crystal  functional  remark  reaction threshold energy from thermochemistry at 0 K [eV]
gas-phase DEA reaction e⁻ + PtS → Pt⁻ + S  r²SCAN-D4//ωB97X-D3(BJ)  not checked against measurements; includes a large, rough spin-orbit shift  2.42
the gas-phase dissociative ionization e⁻ + NbOF2 → NbOF + F⁺ + 2 e⁻  CCSD(T)//ωB97X-D3(BJ)  not checked against measurements; some of this molecule's thresholds have a large triples correction  23.76